Formula & Space group & System & Method & Remark & Result \\
\hline
BaScCuSe3 & Cmcm & Pb substituting for Cu, 16.7% Pb & hybrid DFT (HSE06) & - & theoretical widest gap in the density of states around EF 1.244 eV; theoretical E_LUMO − E_HOMO 0.000 eV \\
InZnVF6 & P312 & (11-20) surface, 8.0-Å-thick slab & DFT (PBEsol) & - & surface formation energy 0.38 J/m² \\
Na2Li2PbSb2 & R-3m & - & DFT (PBEsol) & - & elastic Debye temperature θD 227.8 K \\
Ca3TlN & Pm-3m & neutral Ca vacancy, 40-atom cell, from the pure elements & hybrid DFT (HSE06) & doubtful: it includes the strain energy of another functional's geometry & formation energy 2.81 eV \\
Zr4N5 & I4/m & (100) surface, 10.8 Å film & MS0 & - & E_vac − EF 2.19 eV \\
Ti8C2N & C2/m & - & OFR2 & - & electronic DOS in a window of about ±0.4 eV centered on the Fermi energy 0.861 states/eV per atom \\
CoNi & P-6m2 & - & MEAM (force field) & - & volume per atom 11.0 Å³ per atom \\
TaFeSi & Pnma & (100) surface, 12.2-Å-thick slab & DFT (r2SCAN) & doubtful & surface formation energy 2.99 J/m² \\
BaCaAu2As2 & P-3m1 & (11-20) surface, 4.5-Å-thick slab & DFT (r2SCAN) & doubtful: it includes the strain energy of another functional's geometry & surface formation energy 0.81 J/m² \\
tetragonal SrCuO2 & - & Er_Sr, site fraction 1/8 & DFT (PBEsol) & - & length of lattice vector a 3.893 angstrom; c 3.358 angstrom; average bond length at the dopant site (8 nearest neighbors) 2.414 angstrom; atomic volume change ΔΩ/Ω0 -1.504 % \\
PdBiSe & P213 & (001) surface, 6.4 Å film & PET-OMat-S (machine-learned potential) & - & surface formation energy 0.35 J/m² \\
CsClF & I4/mmm & - & DFT (PBEsol) & - & electron effective mass 2.07 m0 \\
Pb5SSe3Te & Cm & (010) surface, 4.3-Å-thick slab & DFT-LDA & doubtful: it includes the strain energy of another functional's geometry & surface formation energy 0.33 J/m² \\
V2Rh3 & Immm & - & DFT (PBEsol) & - & formation enthalpy -0.35 eV/atom \\
Hf3Co3Ga & Cmcm & Sn_Ga, site fraction 1/6 & DFT (r2SCAN) & - & substitution energy E_sub 0.81 eV \\
VMnGaC & P-3m1 & neutral N_i, 32 atoms per supercell, pure elements as reference & DFT (r2SCAN) & - & formation energy 1.54 eV \\